Formula	Symmetry	Case	Functional	Remark	Result
amorphous organosilicate dielectric (SiCOH) with a CH2 bridge fraction of 0.25 (model composition Si32C16O48H32)	-	reaction Si-O + HF → Si-F + H-O of one molecule with one Si-O bond, at one 1.62 Å bond picked for a low product, with the attacked Si bonded to 4 O, and the leaving O to 2 Si at an angle of 162° to the bond, at the transition state	r2SCAN+rVV10	the glass is a bond-switching model	imaginary normal-mode frequency with the remainder of the glass matrix immobilized 316 cm-1; Si···O separation of the attacked centre and the leaving atom 1.80 Å; interatomic distance from the attacked Si center to the F of the reacting molecule 1.97 Å; distance of the transferred hydrogen atom from the molecule's fluorine atom 1.28 Å; distance between the leaving-group oxygen and the transferring hydrogen 1.10 Å
amorphous Ga2O3	-	O atom (bonded to 3 Ga; 2.32 Å from the defect) at an O vacancy holding two H (charge 0; as two H on metals; the missing O was bonded to 3 Ga; nearest metals Ga at 1.7 Å, Ga at 1.9 Å, Ga at 2.1 Å, Ga at 2.9 Å and Ga at 3.2 Å)	LAK on r2SCAN geometries	such values missed their lab check; a learned potential made the glass	¹⁷O C_Q 5.42 MHz
one Ga atom on free-standing monolayer 1H-MoS2 with one S vacancy in the upper face	-	-	RPBE on r2SCAN+rVV10 geometries	not checked against measurements	penetration barrier from above, relative to the landing site 5.28 eV; permeation barrier through the sheet from the lower side, relative to the adsorption site where the atom lands 4.96 eV
gaseous Mo(OH)4	-	name: tetrahydroxomolybdenum	ωB97M-V//ωB97X-D3(BJ)	not checked against measurements	vertical ionization energy 8.06 eV; AIE 7.13 eV
diamond cubic Si	Fd-3m	Be on Si's site, charge -2, Td symmetry, atom: the defect's Be, with 4 Si as neighbours	r²SCAN	-	on-site force constant along the stiffest axis (all other atoms fixed) 9.72 eV/Å²; intermediate principal value of the onsite force-constant tensor Φ_ii (all other atoms clamped) 9.71 eV/Å²; minimum principal value of the onsite force-constant tensor Φ_ii (all other atoms clamped) 9.34 eV/Å²
clean Si(001) 2×1	-	reaction Si2H6(g) → Si2H5* + H* (dissociative adsorption; Si2H5 goes to the Ga atom and H to the Si atom) at the two atoms of one dimer (bare Si and bare Ga), 2.36 nm² cell	rev-vdW-DF2//r2SCAN+rVV10	r2SCAN+rVV10 missed its lab check on barriers; one fragment hasn't reached its own site; other bonds change too	activation energy for the back reaction 0.61 eV
B31 nickel monosilicide	-	point defect Rh_Ni	RPBE	not checked against measurements	trace of the relaxation volume tensor 4.7 Å3; formation energy sensitivity to equibiaxial tensile strain in the (001) plane, ∂E_form/∂ε -20 meV/%; ∂E_form/∂ε for [100] uniaxial loading with free lateral relaxation, tensile strain positive -24 meV/%
amorphous SiO2 surface at a coverage of 4.1 OH per nm²	-	surface Si atom (bonded to 3 O, and to F of the adsorbate; 3.6 Å below the adsorbate-free surface's top heavy atom) beside reacted WF6 (split into F5W (on O) and F (on Si)), coverage 0.69 per nm²	PBEsol ΔSCF on r2SCAN+rVV10 geometries	its lab check passed, but had no case like this; one small patch, and a learned potential made the glass; the surface is metastable, as it has a lower form; other products may be lower	Si 2p3/2 binding energy (referenced to the vacuum level of the adsorbate-free surface, calibrated to one measured line) 108.93 eV; XPS chemical shift of Si 2p3/2 from the substrate component 0.34 eV
nickel monoaluminide (NiAl)	Pm-3m, no. 221	zinc diffusing by the vacancy mechanism, on Al's site, paired with a vacancy of Al, rich limits set by the pure elements or spontaneous vacancies, ignoring other compounds	optB86b-vdW on r2SCAN geometries	the same calculation in r2SCAN missed its lab check; an upper bound; diffusion in real samples may be far faster	E_a for diffusion, equilibrium c_v, Ni-rich 2.62 eV; E_a for diffusion, equilibrium c_v, Al-rich 3.68 eV
Ca4Ti3O10 (Ruddlesden-Popper)	-	stress-free, space group P21/c, the ideal Ruddlesden-Popper cell's axes a ≤ b	r2SCAN+rVV10	this method missed its lab check; the Ruddlesden-Popper cell can't hold tilts that may lower it	soft-mode frequency ω_s in the a direction 82 cm-1; soft TO mode frequency for E ∥ b 82 cm-1; soft TO mode frequency for E ∥ c 229 cm-1; soft-mode fraction of the ionic dielectric tensor component ε_ion,aa 0.27; soft-mode fraction of the ionic dielectric tensor component ε_ion,bb 0.27; soft-mode fraction of the ionic dielectric constant along c 0.23
Li interstitial defect in hydrogenated a-C with 36 at.% H	-	charge 0, mean over cells' lowest sites	PBEsol on r2SCAN geometries	not checked against measurements; the glass is a bond-switching model; charge or spin leaves the guest in some cells	dissolution energy relative to bulk Li -0.07 eV; insertion energy relative to an isolated Li atom -1.75 eV
O vacancy in an m-HfO2(010) stack contacted on both sides by W(110) electrodes	-	9.7 Å from the electrode's outer plane at interface 1, in the monoclinic HfO2, at a site bonded to 3 Hf, 9.4×10¹³ per cm²	LAK	one site in one model; another charge is nearly as low	defect charge state in electronic equilibrium with the electrode 0.00 e; defect-to-electrode electron transfer (Bader charge analysis) 0.00
purple gold (AuAl2)	Fm-3m, no. 225	Au–Al vacancy pair	GGA-PBEsol	the same calculation in r2SCAN missed its lab check on diffusion in compounds; a lower path may exist	migration barrier 0.94 eV; diffusion activation energy Q, E_f + E_m, stoichiometric composition at 300 °C 4.30 eV
silver cluster (n = 6) on a bare InP(110) substrate	-	unreacted with the surface	r2SCAN+rVV10	this method missed its lab check; a larger cell may hold a lower, longer shape	energy of the heaped or upright form less the flat-lying form 0.02 eV
niobium metal (Nb)	Im-3m, no. 229	point defect F_i	GGA-PBEsol	not checked against measurements	formation energy above that of the most favorable F site 0.00 eV
amorphous InGaZnO4	-	Ga atom (neighbours O at 1.95, 1.97, 2.05, 2.07 and 2.07 Å; H at 1.70 Å; nearest metal Ga at 3.02 Å; 1.7 Å from the defect) at interstitial H (charge -1; as H on metal; nearest metals Ga at 1.7 Å, Zn at 1.8 Å, Ga at 2.9 Å, Zn at 2.9 Å and Ga at 3.2 Å)	LAK on r2SCAN geometries	such values missed their lab check; a learned potential made the glass; usually not the lowest form at this charge	⁷¹Ga C_Q 7.6 MHz; quadrupolar asymmetry 0.54
TiN(111) capped by 1 ML O in the next-layer N positions, with one in three O bearing H	-	reaction O-H* + CoCp2 → O-Co(C5H5)* + CpH (CoCp2 = bis(cyclopentadienyl)cobalt), 0.93 nm² cell	optB88-vdW//r2SCAN+rVV10	r2SCAN+rVV10 missed its lab check on barriers; from a constrained structure, not a true saddle	activation energy E_a referenced to the adsorbed state 0.97 eV; E_TS relative to the separated reactants -0.11 eV
pristine Mo(110)	-	bis(cyclopentadienyl)dihydridomolybdenum adsorbed on a full inhibitor layer of aniline (bound by aniline → C6H6N* + ½ H2; 2.6 per nm²), 1.54 nm² cell	rev-vdW-DF2//r2SCAN+rVV10	not checked against measurements	ΔE_ads for the molecularly adsorbed state (negative = stable) -0.68 eV
amorphous In-Ga-Zn oxide (In:Ga:Zn = 1:1:4)	-	Zn atom (bonded to 4 O and 1 H; to 4 O without the defect; 1.74 Å from the defect) at interstitial H (charge -1; as H on metal; nearest metals Zn at 1.7 Å, Zn at 1.7 Å, In at 2.8 Å, Ga at 3.0 Å and Zn at 3.4 Å)	HSE06 on r2SCAN geometries	such values missed their lab check; a learned potential made the glass; usually not the lowest form at this charge; the sign means little, as η is near 1	QCC C_Q for Zn-67 23.8 MHz
bulk InF3	R-3c	etch reaction InF3(s) + 2 CH3OH(g) → InF(OCH3)2(g) + 2 HF(g)	RPBE//r2SCAN+rVV10	only r2SCAN+rVV10 has a lab check's verdict	ΔE_overall per atom removed 2.64 eV
(2 3 1) fault in CsCl-type IrAl whose displacement vector moved from the antiphase value 1/2[1 -1 1] to roughly [0.28 -0.32 0.39]	-	-	r²SCAN	not checked against measurements; it slid to another displacement vector as it relaxed	E_APB 0.951 J/m2
a free-standing (101) film of 8 cation layers cut from tetragonal (P42/nmc) HfO2	-	indexed on a 3.6 × 3.6 × 5.2 Å cell, bare	r2SCAN+rVV10	not checked against measurements	surface energy (mean of both faces) 1.6 J/m2; excess energy over the monoclinic bulk crystal (space group P21/c) 399.4 meV per cation; E(parent bulk) − E(monoclinic P21/c bulk) 127.8 meV per cation; abs(E_vac(top face) − E_vac(bottom face)) 0.00 eV
sapphire (aluminum oxide)	-	H_i-H_i associate, charge 0, Ci symmetry, local vibrational mode: the 3rd highest of 5, a hindered rotation of H2, far from harmonic	PBEsol at r2SCAN's lattice	-	vibrational frequency in the harmonic approximation 1255 cm-1
the gas-phase reaction MgH2 + NH3 → MgH(NH2) + H2	-	-	transition-state theory on PBE0-D3(BJ)	not checked against measurements; the barrier from the reactants' complex may be much higher	common logarithm of the pseudo-unimolecular rate constant in s⁻¹ at 200 °C with the co-reactant at 100 Pa 3.8; common logarithm of the pseudo-unimolecular rate constant in s⁻¹ at 300 °C with the co-reactant at 100 Pa 3.9; common logarithm of the pseudo-unimolecular rate constant in s⁻¹ at 400 °C with the co-reactant at 100 Pa 4.0
gas-phase reaction Nb(OEt)5 + H2 → NbH(OEt)4 + EtOH	-	-	transition-state theory on CCSD(T)//PBE0-D3(BJ)	not checked against measurements; the saddle lies below the separated products	common logarithm of the pseudo-unimolecular rate constant in s⁻¹ at 200 °C with the co-reactant at 100 Pa -8.9; common logarithm of the pseudo-unimolecular rate constant in s⁻¹ at 300 °C with the co-reactant at 100 Pa -6.8; common logarithm of the pseudo-unimolecular rate constant in s⁻¹ at 400 °C with the co-reactant at 100 Pa -5.3
fragmentation of a free PbCl molecule into Pb⁺ + Cl⁻ by inelastic electron scattering	-	-	ωB97M-V//ωB97X-D3(BJ)	not checked against measurements	thermochemical reaction threshold ΔE(0 K) 6.64 eV
CsCl-type CaTl	Pm-3m	-	RPBE + Boltzmann transport with electron-phonon scattering	the same calculation in r2SCAN missed its lab check on Hall coefficients for a constant mean free path; may not be converged	weak-field ordinary Hall coefficient at 295 K 0.141 ×10⁻¹⁰ m³/C; phonon-limited μ_H(295 K) 0.98 cm2/V·s
zinc(II) oxide (ZnO)	-	point defect P_i, in the growth that favours it most, with chemical potentials relative to the elements of -0.73 eV for P	r2SCAN with HSE06 band edges	a lower state may be missing; an unsure finite-size correction; not checked against measurements	formation energy at the VBM for charge state +3 -1.96 eV
amorphous multicomponent oxide with In, Ga and Zn cations in a mole ratio of 1:4:1	-	H atom (of a hydroxyl; nearest O at 0.970 and 2.42 Å; its O has In at 2.16 Å (which has 6 O), In at 2.45 Å (6 O)) at interstitial H (charge +1; as a hydroxyl; nearest metals In at 2.5 Å, In at 2.7 Å, Ga at 3.0 Å, In at 3.2 Å and In at 3.3 Å)	HSE06 on r2SCAN geometries	such values missed their lab check, which had only other elements; a learned potential made the glass	²H NMR quadrupolar coupling parameter C_Q 0.291 MHz; quadrupolar asymmetry 0.08
aqueous oxidation of the Si-H bond of Si(OSiH3)2(SiH3)-H (a cluster model of silicon's native oxide) by HO2⁻	-	3 further explicit waters, etchant at 1 mol/L, multistep oxidation	ωB97M-V/SMD//B3LYP-D4	this method missed its lab check	E_elec(RC) rel. to isolated reactants -27.3 kJ/mol; electronic energy of the intermediate adduct with respect to the isolated reactants -83.3 kJ/mol; electronic energy of the second transition state relative to the separated reactants (H-O forms, Si-H breaks, O-O breaks and H transfer) -17.8 kJ/mol; electronic energy of the product complex relative to the isolated reactants -532.1 kJ/mol
HZO (HfZrO4)	Pc, no. 7	point defect Ag_Hf, polar orthorhombic phase, Hf and Zr in alternate (001) planes, charge -3, atom: O with 2 Zr at 2.09 to 2.11 Å, 1 Hf at 2.15 Å and 1 Ag at 2.32 Å, 2.3 Å from the defect	r²SCAN	-	QTAIM atomic charge of O in the ground state -1.28 e; shift in the QTAIM atomic charge of O from its value in the defect-free crystal 0.06 e
an isolated pair of neutral O and Tc atoms	-	lowest electronic state found, relative to the separate atoms	scalar-relativistic PBE0	not checked against measurements	interaction energy ΔE_int at 0.15 Å 11250.5 eV; interaction energy ΔE_int at 0.2 Å 6599.4 eV; interaction energy ΔE_int at 0.25 Å 4134.7 eV; interaction energy ΔE_int at 0.3 Å 2696.6 eV; interaction energy ΔE_int at 0.35 Å 1829.5 eV; interaction energy ΔE_int at 0.4 Å 1288.9 eV